DFT results

α-AlF3 (R-3c), As on Al's site, with the pure elements as reservoirs | HSE06 (remark: not checked against measurements) | formation energy with Fermi level in mid gap: 8.24 eV | most stable charge with Fermi level in mid gap: 0.00 e | formation energy with Fermi level at valence band top (charge +2): 0.54 eV | formation energy with Fermi level at valence band top (charge 0): 8.24 eV | formation energy with Fermi level at valence band top (charge -1): 16.95 eV | formation energy with Fermi level at valence band top (charge -2): 25.89 eV